{"formula": "tetragonal RbTl2ZnCl5", "sg": "I4/mcm, no. 140", "xc": "r2SCAN+rVV10", "electron mass (in the ab plane) [m_e]": 0.51, "electron mass (along c) [m_e]": 1.5}
{"formula": "hexagonal Ba4Sb2O9", "sg": "P63/mmc, no. 194", "xc": "r2SCAN meta-GGA", "electron mass (in the ab plane) [m_e]": 0.49, "electron mass (along c) [m_e]": 0.34}
{"formula": "monoclinic Tl3Ac2PuS6", "sg": "C2/m, no. 12", "xc": "r2SCAN+rVV10", "electron mass (along b) [m_e]": 46}
{"formula": "PbCoBr4", "sg": "Cmcm", "xc": "r2SCAN+U+rVV10", "electron mass (along c) [m_e]": 9.1, "electron mass (along b) [m_e]": 16, "electron mass (along a) [m_e]": 21}
{"formula": "trigonal Rb3I2Cl", "sg": "P-3m1, no. 164", "xc": "r2SCAN+rVV10", "electron mass (in the ab plane) [m_e]": 0.39, "electron mass (along c) [m_e]": 0.35}
{"formula": "rhombohedral Ba2MnB6O12", "sg": "R-3, no. 148", "xc": "r2SCAN+U", "electron mass (in the ab plane) [m_e]": 0.64, "electron mass (along c) [m_e]": 0.41}
{"formula": "SrYAgSe2S", "sg": "Cmcm", "xc": "r2SCAN meta-GGA", "electron mass (along a) [m_e]": 0.42, "electron mass (along b) [m_e]": 0.80, "electron mass (along c) [m_e]": 1.1}
{"formula": "orthorhombic KMgMoF6", "sg": "Imma, no. 74", "xc": "r2SCAN+U", "electron mass (along b) [m_e]": 0.54, "electron mass (along c) [m_e]": 1.4, "electron mass (along a) [m_e]": 1.6}